{"formula": "SrSiO3", "sg": "Pm-3m, no. 221", "xc": "r2SCAN", "mean Bader basin volume (Sr) [Å³]": 13.2, "mean Bader basin volume (Si) [Å³]": 2.7, "mean Bader basin volume (O) [Å³]": 11.0}
{"formula": "Ca2CuP2", "sg": "C2/m, no. 12", "xc": "r2SCAN", "mean Bader basin volume (Ca) [Å³]": 13.8, "mean Bader basin volume (Cu) [Å³]": 16.8, "mean Bader basin volume (P) [Å³]": 28.2}
{"formula": "PtAgSn2", "sg": "P-3m1, no. 164", "xc": "r2SCAN", "mean Bader basin volume (Pt) [Å³]": 23.2, "mean Bader basin volume (Ag) [Å³]": 20.3, "mean Bader basin volume (Sn) [Å³]": 21.8}
{"formula": "K3AuPb4", "sg": "Pmmn, no. 59", "xc": "r2SCAN", "mean Bader basin volume (K) [Å³]": 25.8, "mean Bader basin volume (Au) [Å³]": 35.1, "mean Bader basin volume (Pb) [Å³]": 48.0}
{"formula": "Mg12Ga6Al", "sg": "R-3, no. 148", "xc": "r2SCAN", "mean Bader basin volume (Mg) [Å³]": 8.3, "mean Bader basin volume (Ga) [Å³]": 36.2, "mean Bader basin volume (Al) [Å³]": 56.2}
{"formula": "Cs2TlVF6", "sg": "R-3m, no. 166", "xc": "r²SCAN+U", "mean Bader basin volume (Cs) [Å³]": 34.9, "mean Bader basin volume (Tl) [Å³]": 26.6, "mean Bader basin volume (V) [Å³]": 7.7, "mean Bader basin volume (F) [Å³]": 15.4}
{"formula": "BaZnAsF", "sg": "P4/nmm", "xc": "r2SCAN", "mean Bader basin volume (Ba) [Å³]": 24.8, "mean Bader basin volume (Zn) [Å³]": 14.9, "mean Bader basin volume (As) [Å³]": 31.1, "mean Bader basin volume (F) [Å³]": 14.9}
{"formula": "NbVAu", "sg": "Fmm2, no. 42", "xc": "r2SCAN", "mean Bader basin volume (Nb) [Å³]": 16.5, "mean Bader basin volume (V) [Å³]": 12.7, "mean Bader basin volume (Au) [Å³]": 19.8}
{"formula": "(NH4)2FeF5·H2O", "sg": "Pbcn, no. 60", "xc": "r²SCAN+U+rVV10", "mean Bader basin volume (N) [Å³]": 16.3, "mean Bader basin volume (H) [Å³]": 2.2, "mean Bader basin volume (Fe) [Å³]": 7.2, "mean Bader basin volume (O) [Å³]": 18.4, "mean Bader basin volume (F) [Å³]": 16.0}
{"formula": "Ni3ZnB", "sg": "P63/mmc, no. 194", "xc": "r2SCAN", "mean Bader basin volume (Ni) [Å³]": 11.2, "mean Bader basin volume (Zn) [Å³]": 11.6, "mean Bader basin volume (B) [Å³]": 6.3}
{"formula": "Ni3Al7", "sg": "Im-3m, no. 229", "xc": "r2SCAN", "mean Bader basin volume (Ni) [Å³]": 26.5, "mean Bader basin volume (Al) [Å³]": 9.1}
{"formula": "C11H20AuClN2", "sg": "C2/c, no. 15", "xc": "r²SCAN+rVV10", "mean Bader basin volume (N) [Å³]": 10.3, "mean Bader basin volume (H) [Å³]": 6.8, "mean Bader basin volume (Au) [Å³]": 31.3, "mean Bader basin volume (C) [Å³]": 9.1, "mean Bader basin volume (Cl) [Å³]": 31.5}